First-principles data

We ran r2SCAN+rVV10 on originally adsorbate-free amorphous InGaZnO4 following an uptake of 7.7 HBr per nm² (in-plane supercell area: 1.16 nm2) (remark: a rebuilt layer, which a real surface needn't reach; from a provisional projection; one patch of a glass that a learned potential made) and found that its mean ICOHP of the intact back bonds to Ga, In, Zn before the modification (surface O bonded to 1 H of the added atoms) is -4.97 eV and its mean ICOHP of the intact back bonds to Ga, In, Zn after the modification (surface O bonded to 1 H of the added atoms) is -3.92 eV.